Simulation summary

We ran HSE06 on As on Si's site next to F on O's site in alpha-quartz SiO2 (P3221) (charge -1, spin 1/2, about C1 symmetry, nucleus: As with 3 O at 1.83 to 2.04 Å, part of the defect and with the most spin) (remark: this charge is never the stable one; the isotropic part lacks core polarization; in a test radical the isotropic part was over 25% off the all-electron value) and found that its arsenic-75 hyperfine tensor eigenvalue with the smallest absolute value is -66.0 MHz, its ⁷⁵As A-tensor principal value (second largest in magnitude) is -79.7 MHz and its ⁷⁵As hyperfine principal component A_zz (largest in magnitude) is 801 MHz.
When a gallium-site vacancy in gallium arsenide (GaAs) (charge 0, spin 3/2, about C3v symmetry, nucleus: As with 4 Ga at 2.45 to 2.47 Å, 7.96 Å from the atom with the most spin, mean of 3 alike) is calculated with HSE06 (remark: the isotropic part lacks core polarization; in a test radical the isotropic part was over 25% off the all-electron value), the arsenic-75 hyperfine tensor eigenvalue with the smallest absolute value is 2.51 MHz, the ⁷⁵As A-tensor principal value (second largest in magnitude) is 2.84 MHz and the ⁷⁵As hyperfine principal component A_zz (largest in magnitude) is 17.2 MHz.
When a nitrogen interstitial defect paired with a substitutional arsenic impurity in silicon (Si) (charge +1, spin 1/2, about C1 symmetry, nucleus: As with 4 Si at 2.40 to 2.42 Å, part of the defect, 4.57 Å from the atom with the most spin) is calculated with HSE06 (remark: this charge is never the stable one; rough, as it's sensitive to the k-mesh; the isotropic part lacks core polarization; in a test radical the isotropic part was over 25% off the all-electron value), the arsenic-75 hyperfine tensor eigenvalue with the smallest absolute value is 1.45 MHz, the ⁷⁵As A-tensor principal value (second largest in magnitude) is 1.54 MHz and the ⁷⁵As hyperfine principal component A_zz (largest in magnitude) is 7.26 MHz.